First-principles data

Crystal & Space group & Functional & Remark & Result \\
\hline
Sr4BrCl7 & P-43m & DFT (PBEsol) & - & isotropic average of the lattice thermal conductivity tensor at 300 K 1.635 W/mK; Tr(κ_L)/3 at 300 K with zero isotopic mass variance 1.641 W/mK \\
silver antimonide AgSb & Amm2 & SevenNet-l3i5 (machine-learned potential) & doubtful: it relaxed to a cell whose proportions differ from the given one's by over 8% & formation enthalpy 0.12 eV/atom \\
GaScSb2S6 & Pm & r2SCAN meta-GGA & doubtful: it relaxed to a cell whose proportions differ from the given one's by over 8% & reciprocal of the direction-averaged inverse hole effective mass 0.838 mₑ; polycrystalline shear modulus in the Voigt-Reuss-Hill approximation 12.54 GPa; VRH Young's modulus 31.43 GPa; Poisson's ratio (Hill) 0.253; longitudinal wave velocity of the polycrystalline aggregate 3.291 km/s \\
barium strontium osmium hydride BaSrOsH6 & F-43m & DFT-LDA & - & reciprocal of the direction-averaged inverse hole effective mass 3.582 mₑ; polycrystalline shear modulus in the Voigt-Reuss-Hill approximation 25.33 GPa; VRH Young's modulus 65.61 GPa; Γ-point frequency of the computational cell's topmost phonon branch 1880 1/cm; energy of mixing ΔE_mix (reference states: Ba2OsH6 and Sr2OsH6, both in space group Fm-3m) 13.73 meV/atom; Poisson's ratio (Hill) 0.295 \\
Au4SnPbSb4 & C2/m & optPBE-vdW & - & density of states within about 0.4 eV of the Fermi energy 0.483 states/eV per atom \\
Hf3STe5 & R3 & rVV10 & - & calculated VBM–CBM gap 0.00 eV \\
Hg3Cd3S2Se4 & P-3m1 & r2SCAN meta-GGA & - & V/N 22.4 A^3/atom \\
strontium silver copper germanide SrAgCuGe2 & I-4m2 & r²SCAN+SOC & - & calculated VBM–CBM gap 0.00 eV \\